| Formula | System | Method | Remark | ⁷¹Ga quadrupole coupling constant (C_Q) [MHz] |
|---|---|---|---|---|
| InGaZnO<sub>4</sub> (amorphous, low density, 4.75 g/cm³) | Ga atom (bonded to 4 O; 2.45 Å from the defect) at interstitial H (charge +1; as a hydroxyl; nearest metals Ga at 2.4 Å, In at 2.7 Å, Ga at 3.3 Å, Zn at 3.5 Å and Ga at 3.7 Å) | HSE06 on r2SCAN geometries | such values missed their lab check; a learned potential made the glass | 11.2 |